First-principles data

With RPBE on r2SCAN geometries, we obtain for an interstitial Pt atom (Pt(i)) in AlCTa2 (space group P63/mmc) (remark: not checked against measurements) a solution energy (against bulk Pt) of -0.11 eV.
With r2SCAN ΔSCF, we obtain for an O atom (neighbours Ga at 1.86 Å (which has 4 O), In at 2.11 Å (5 O), In at 2.29 Å (5 O), In at 2.53 Å (6 O); 2.48 Å from the defect) at interstitial H (charge -1; as H on metal; nearest metals Zn at 1.7 Å, In at 1.9 Å, Zn at 2.5 Å, Ga at 2.9 Å and In at 3.2 Å) in amorphous In-Ga-Zn-O (In:Ga:Zn = 5:1:3) (remark: not checked against measurements; a learned potential made the glass; usually not the lowest form at this charge; without the cell's charged background, about 0.2 eV higher per unit of positive charge) a core-level O 1s binding-energy shift (relative to its element's mean in the defect-free film) of 0.24 eV.
With rev-vdW-DF2, we obtain for the reaction Mo(N(CH3)2)2* → Mo(CH3NCH2)(N(CH3)2)* + H* on Si-terminated Mo5Si3(110) (remark: this method missed its lab check) an activation barrier from the adsorbed reactant of 0.58 eV.
With RPBE//rev-vdW-DF2, we obtain for the reaction H2O* → OH* + H* on Rh(111) precovered with 1.9 acac per nm² (1.57 nm² cell, acac: acetylacetonate) (remark: not checked against measurements) a reaction energy (each species adsorbed separately) of 0.32 eV.
Calculations on the etch step *OH + *OH → *O + H2O(g) (H2O forming from OH and a neighbouring OH; once the site has reacted with 2 HF) on bare RuO2(110) (1.18 nm² cell) with r2SCAN+rVV10 (remark: r2SCAN+rVV10's magnetism here may be an artefact; the initial surface may have a lower form) yield a zero-point correction to the activation barrier of -0.16 eV.
Calculations on the vapor-phase exchange reaction [Mo(N(CH3)2)4] + AlH3 → [MoH(N(CH3)2)3] + AlH2(N(CH3)2) with collision theory for hard spheres 5 Å across (remark: not checked against measurements; no saddle was found, and the real rate may be far lower; needs a change of spin, so may be far slower; another path, which needs no crossing of spins, may set the rate; the pair may be trapped as a complex) yield a log10 of an upper bound on the rate constant in cm³ molecule⁻¹ s⁻¹ (100 °C, triplet path, high-pressure limit) of -9.4, a log10 of an upper bound on the rate constant in cm³ molecule⁻¹ s⁻¹ (200 °C, triplet path, high-pressure limit) of -9.3, a log10 of an upper bound on the rate constant in cm³ molecule⁻¹ s⁻¹ (300 °C, triplet path, high-pressure limit) of -9.3 and a log10 of an upper bound on the rate constant in cm³ molecule⁻¹ s⁻¹ (400 °C, triplet path, high-pressure limit) of -9.2.
Calculations on Ge solute at a Σ17 [001](410) symmetric tilt GB in fcc Cu (most energetically favourable site, 1 impurity atom per 0.79 nm²) with r2SCAN yield a shortest Ge-Cu distance from the solute of 2.31 Å, a Bader charge of the Ge solute of -0.04 e and a Voronoi volume of the Ge solute of 12.4 Å³.
With HSE06-D3(BJ)//r2SCAN+rVV10, we obtain for the reaction Zr(Me2amd)* + F* + H(Me2amd)(g) → Zr(Me2amd)2* + HF(g) (Me2amd = N,N'-dimethylacetamidinate) at a top Zr atom (originally bonded to 6 F; already out on the surface, 6.4 Å from its lattice site) on fluorinated (-111)-oriented slab of monoclinic ZrO2 with 18.0 × 10¹⁴ fluorine atoms per cm² (1.33 nm² supercell with the surface rebuilt) (remark: not checked against measurements; includes a rearrangement of the surface; the last uptake includes an O atom's return to its site; the surface has many rebuilt forms, and lower ones may exist; the surface is metastable, as it has a lower form) a reaction energy of the ligand's uptake of -0.56 eV.
With transition-state theory on rev-vdW-DF2, we obtain for a single P adatom on monolayer 1T-HfS2 (remark: the same calculation in r2SCAN+rVV10 missed its lab check on barriers; the prefactor is assumed, and may be tenfold off) a rate per path of hopping in the easiest direction (25 °C) of 5.9e+07 s⁻¹, a rate per path of hopping in the easiest direction (100 °C) of 7.6e+08 s⁻¹, a rate per path of hopping in the easiest direction (250 °C) of 1.5e+10 s⁻¹ and a rate per path of hopping in the easiest direction (400 °C) of 8.4e+10 s⁻¹.
With HSE06 on r2SCAN geometries, we obtain for a Ga atom (bonded to 4 O; 3.19 Å from the defect) at interstitial H (charge -1; as H on metal; nearest metals Ga at 1.9 Å, In at 1.9 Å, Ga at 3.0 Å, Ga at 3.2 Å and Ga at 3.3 Å) in amorphous In-Ga-Zn oxide (In:Ga:Zn = 2:3:1) (remark: such values missed their lab check; a learned potential made the glass; usually not the lowest form at this charge) a quadrupole coupling C_Q of ⁷¹Ga of 13.7 MHz.
Calculations on neutral loss of NC4H8 on electron ionization of gaseous BCl2(NC4H8) (products: BCl2⁺ + NC4H8 + 2 e⁻) (ligand: pyrrolidino) with CCSD(T)//ωB97X-D3(BJ) (remark: not checked against measurements) yield a thermochemical threshold energy at 0 K of 12.78 eV.
With PBEsol, we obtain for the band of the O-H stretch of hydrogen-bonded OH bonded to Si and Zr (one mode per cell) at the reacting site after the step O-SiMe3* + ZrCl4 → O-ZrCl3* + SiMe3Cl (earlier: SiMe3(NMe2) binds at O-H and loses NMe2 as HNMe2) on α-cristobalite SiO2(101) with 4.9 single silanols per nm² (1.6 nm² cell) (remark: not checked against measurements; the product may have lower forms; rough, from few k-points) an infrared intensity (per cell, summed over both in-plane directions) of 790 km/mol.
With ωB97M-V with measured sublimation enthalpies and rev-vdW-DF2's formation energy of the solid, we obtain for the reaction 5 TaF5(g) + 10.16 SiHCl3(g) + 11.97 H2(g) → Ta5Si3(s) + 60/17 SiF4(g) + 3.627 SiHF3(g) + 518/17 HCl(g) (remark: this method missed its lab check) a reaction enthalpy at 298 K of 10.76 eV.
With r2SCAN+rVV10//rev-vdW-DF2, we obtain for the dissociation of adsorbed HCHO into adsorbed HCO and H on CH2CHCHCH2-precovered Ru(0001) (2.0 CH2CHCHCH2 per nm²) (slab cell with a surface area of 1.02 nm²) (remark: the same calculation in rev-vdW-DF2 missed its lab check on clean surfaces' barriers; any barrier to entering the layer is left out) an energy of the transition state relative to the gas-phase reactant of -1.56 eV.
Calculations on SrTiO3 in the perovskite structure with 1 Ca and 1 Hf substituting for Sr and Ti, respectively, per 8 f.u. (SQS, no configurational averaging, zero stress, space group: P1) with r2SCAN+rVV10 (remark: not checked against measurements) yield a mean bond length of Hf of 2.049 Å, a shortest bond of Hf of 2.030 Å, an effective coordination number of Hf of 6, a largest displacement of Hf from its ideal site of 0.04 Å and a largest displacement of O from its ideal site of 0.44 Å.
With LAK on r2SCAN geometries, we obtain for an H atom (of a hydroxyl; nearest O at 0.990 and 2.52 Å; its O has Ga at 1.88 Å (which has 5 O), Ga at 2.09 Å (5 O)) at interstitial H (charge -1; as a hydroxyl; nearest metals Zn at 2.3 Å, Ga at 2.3 Å, Ga at 2.4 Å, Ga at 2.7 Å and Ga at 3.0 Å) in amorphous Ga-Zn oxide (Ga:Zn = 5:1) (remark: such values missed their lab check, which had only other elements; a learned potential made the glass; metals trap two of the electrons; includes a lasting rearrangement of the glass) a quadrupole coupling C_Q of ²H of 0.224 MHz and a field-gradient asymmetry η of 0.07.